Calculated properties

Calculations on trigonal Mg2Al2Se5 in #164 with r2SCAN+rVV10 yield a density of 3.97 g/cm³, an energy above competing phases of 17 meV/atom and a cohesive energy of 3.94 eV/atom.

Calculations on hexagonal Li2VMo3N6 in #193 with r²SCAN yield a density of 6.64 g/cm³, an energy above competing phases of -64 meV/atom, a cohesive energy of 5.40 eV/atom and a states at Fermi level of 0.05 per eV per atom.

With r²SCAN, we obtain for Ti6C in R-3 a density of 4.49 g/cm³, an energy above competing phases of 63 meV/atom, a cohesive energy of 5.36 eV/atom and a states at Fermi level of 0.51 per eV per atom.

Calculations on triclinic SrV2O4Se2 in #1 with r2SCAN+U yield a density of 4.61 g/cm³.

With r2SCAN+rVV10, we obtain for monoclinic Fe2SBr2 in #5 a density of 4.09 g/cm³, an energy above competing phases of 31 meV/atom and a cohesive energy of 3.78 eV/atom.

Calculations on monoclinic Ir5Bi in #12 with r²SCAN yield a density of 18.24 g/cm³, an energy above competing phases of 56 meV/atom, a cohesive energy of 6.28 eV/atom and a states at Fermi level of 0.84 per eV per atom.

With r²SCAN, we obtain for orthorhombic YMnC2 in #38 a density of 5.45 g/cm³, an energy above competing phases of -16 meV/atom, a cohesive energy of 6.00 eV/atom and a states at Fermi level of 0.30 per eV per atom.

Calculations on hexagonal Fe2SnGe in #183 with r²SCAN yield a density of 7.58 g/cm³, an energy above competing phases of 111 meV/atom, a cohesive energy of 4.06 eV/atom and a states at Fermi level of 0.49 per eV per atom.

Calculations on tetragonal CuZnMnGaO4 in #82 with r2SCAN+U yield a density of 5.41 g/cm³ and a states at Fermi level of 0.003 per eV per atom.

Calculations on orthorhombic Mn3Co6Ge2P in #71 with r²SCAN yield a density of 8.53 g/cm³, an energy above competing phases of 32 meV/atom, a cohesive energy of 4.41 eV/atom and a states at Fermi level of 0.25 per eV per atom.

Measurements on OsSbSe (P21/c) find a density of 10.89 g/cm³ (arsenopyrite type, 298 K, X-ray density). With r2SCAN+rVV10, we obtain for OsSbSe in P21/c a density of 10.84 g/cm³, an energy above competing phases of -71 meV/atom and a cohesive energy of 4.94 eV/atom.

With r²SCAN, we obtain for tetragonal La5YGe4 in #82 a density of 5.98 g/cm³, an energy above competing phases of 54 meV/atom, a cohesive energy of 4.80 eV/atom and a states at Fermi level of 0.69 per eV per atom.

Calculations on monoclinic Cu2TiO5 in #15 with r²SCAN yield a density of 5.29 g/cm³, an energy above competing phases of 143 meV/atom and a cohesive energy of 4.83 eV/atom.

Calculations on orthorhombic FeNbTe2 in #53 with r2SCAN+rVV10 yield a density of 7.11 g/cm³, an energy above competing phases of 63 meV/atom, a cohesive energy of 4.52 eV/atom and a states at Fermi level of 0.37 per eV per atom.

With r2SCAN+rVV10, we obtain for rhombohedral ZnNi3S4 in #166 a density of 5.31 g/cm³, an energy above competing phases of 94 meV/atom and a cohesive energy of 4.12 eV/atom.

With r²SCAN, we obtain for Tb2Pt3Cr3Te6 in P-3m1 a density of 8.86 g/cm³, an energy above competing phases of 505 meV/atom and a states at Fermi level of 0.42 per eV per atom.